compound; symmetry; system; functional; result
CoSi2; Fm-3m; randomly placed interstitial C atoms, 2.9 per 100 lattice sites, begun near sites of Co, with those atoms pushed between the sites instead; PBEsol; "rms displacement u_rms of atoms from their lattice sites 0.47 Å; largest eigenvalue of the strain tensor relative to the volume-matched perfect crystal, in any cell, accurate to within 2 points 0.8 %; mean number of silicon neighbours around an interstitial 4.5; mean number of cobalt neighbours around an interstitial 0.1"
Mo; Im-3m; Zr randomly substituted for Mo, 12.0 per 100 lattice sites; PBEsol; "rms displacement u_rms of atoms from their lattice sites 0.06 Å; largest eigenvalue of the strain tensor relative to the volume-matched perfect crystal, in any cell, accurate to within 2 points 0.1 %"
Ni1 Si1; Pnma; Mg randomly substituted for Si, 3.1 per 100 lattice sites, or 6% of the Si sites; PBEsol; "rms displacement u_rms of atoms from their lattice sites 0.10 Å; largest eigenvalue of the strain tensor relative to the volume-matched perfect crystal, in any cell, accurate to within 2 points 1.0 %"
Si2 Ti1; Fddd; S randomly substituted for Si, 11.9 per 100 lattice sites, or 18% of the Si sites; PBEsol; "rms displacement u_rms of atoms from their lattice sites 0.10 Å; largest eigenvalue of the strain tensor relative to the volume-matched perfect crystal, in any cell, accurate to within 2 points 1.1 %"